Computed values

LDA run on NbW2 (space group Fd-3m) finished: volume = 17 A^3/atom
LDA run on CsFH2Sr (space group P4/mmm), +3% (001) biaxial strain finished: volume = 22 A^3/atom
PBEsol run on AsBaBrSr (space group R3m) finished: volume = 35 A^3/atom
HSE06 run on AgGeInO4 (space group I-4) finished: volume = 17 A^3/atom
HSE06 run on TaNi5 (space group Cmmm), -2.25% biaxial strain in the (001) plane finished: volume = 11 A^3/atom
HSE06+D3 run on Ga2Mg2S3Te2 (space group P-3m1) finished: volume = 24 A^3/atom
LDA run on CdMg3S3Te (space group R3m), [11-20] axis strained uniaxially by -0.5% finished: volume = 25 A^3/atom
r2SCAN+SOC run on intermetallic WRu3Al2 (space group P4/mmm), -2% (100) biaxial strain finished: volume = 14 A^3/atom